Calculated properties

When Si3Ge (space group P-4m2) in which Sn replaces 1.04% of the Si atoms (3.8×10²⁰ cm⁻³) (ordered alloy, periodic array of neutral dopants, site beside 2 Si and 2 Ge, at the undoped r2SCAN lattice, a competing form, moved to the site beside 4 Si, site symmetry -42m) is calculated with r2SCAN (remark: not checked against measurements), the energy relative to the preferred form with site symmetry mm2 is 0.09 eV, the mean nearest-neighbor distance of Sn is 2.530 Å and the displacement of Sn from the lattice site is 0.00 Å.